{"formula": "substitutional C on the Si site near the SiO2/4H-SiC(11-20) interface", "case": "layer: amorphous SiO2, distance from interface 2: 2.0 Å, bonded atoms: 1 C + 3 O", "xc": "HSE06", "remark": "one site in one model; one charge is only metastable; not converged with the cell's size; this method missed its lab check", "position of the 0/-2 charge transition level relative to the valence-band maximum of 4H-SiC [eV]": 3.20, "0/-2 charge-transition level with respect to the 4H-SiC CBM, positive below it [eV]": -0.07, "thermodynamic transition level ε(0/-2) relative to the valence band maximum of amorphous SiO2 [eV]": 5.35, "CTL (0/-2) depth below the a-SiO2 CBM [eV]": 2.12}